{"formula": "CsAlS2", "sg": "C2/c", "xc": "hybrid DFT (HSE06)", "bulk modulus [GPa]": 16}
{"formula": "FePb2TaO6", "sg": "I4/m, No. 87", "xc": "MACE-MPA-0 (machine-learned potential)", "remark": "not the ground state", "lowest optical phonon at the zone centre (negative if imaginary) [cm⁻¹]": -58.46}
{"formula": "C12H12S4", "sg": "P2_1/c, No. 14", "case": "at 2 GPa", "xc": "rVV10", "remark": "doubtful: the cell isn't fully relaxed", "lowest optical phonon at the zone centre (negative if imaginary) [cm⁻¹]": 24.08}
{"formula": "LiMnAu2", "sg": "Fm-3m", "case": "spins up-up-down-down", "xc": "DFT (r2SCAN)", "density of states within about 0.4 eV of the Fermi level [states/eV per atom]": 0.373, "largest spin moment on one atom [μB]": 4.120}
{"formula": "TiSnPtSe6", "sg": "P312", "case": "at 8 GPa", "xc": "hybrid DFT (HSE06)", "calculated band gap [eV]": 0.00}
{"formula": "TiPt2S2Se4", "sg": "P-3m1", "case": "+1% biaxial strain in the (0001) plane", "xc": "LAK", "density of states within about 0.2 eV of the Fermi level [states/eV per atom]": 0.284}
{"formula": "Co2NiAg", "sg": "P2_1/m, No. 11", "xc": "hybrid DFT (HSE06)", "remark": "doubtful: the cell isn't fully relaxed", "net moment [μB per atom]": 1.25}
{"formula": "MgCu2WN4", "sg": "I-42m, No. 121", "xc": "BLYP", "density of states within about 0.2 eV of the Fermi level [states/eV per atom]": 0.671}